At the r2SCAN meta-GGA level, BO6Sc3 (No. 62) shows a D_calc of 3.70 g/cm³, a formation energy with respect to competing phases of 32 meV per atom and a cohesive energy per atom of 7.06 eV/atom.
At the r2SCAN+rVV10 level, a (0001) slab of Bi2S4Sn (No. 166) shows a surface energy per unit area of 0.14 J/m2.
At the r2SCAN+rVV10 level, BiGaSn3 (No. 11) shows a magnetic moment of 0.00 Bohr magnetons per atom.
At the r2SCAN meta-GGA level, a (210) slab of CsH3Sr (No. 221) shows a surface energy per unit area of 0.41 J/m2.